Calculated properties

r2SCAN meta-GGA gives Mg8In5Sn (I-4) a states at the Fermi level per eV per atom of its element (In 5s) of 0.087, a states at the Fermi level per eV per atom of its element (In 5p) of 0.58, a states at the Fermi level per eV per atom of its element (Sn 5s) of 0.046 and a states at the Fermi level per eV per atom of its element (Sn 5p) of 0.58.